Computed values

Crystal; Case; Method; Shortest intracluster In–In distance [Å]; d_min(N_surf) [Å]; sum of the Bader charges of the cluster atoms [e]; m_s of the cluster (Hirshfeld, net) [μB]; Adhesion energy relative to the free cluster frozen in its supported geometry (positive = bound) [eV]
In_4 on one layer of hexagonal BN (h-BN); most favorable lying-down configuration; r2SCAN+rVV10; 2.95; 3.35; 0.10; 0.0; 0.72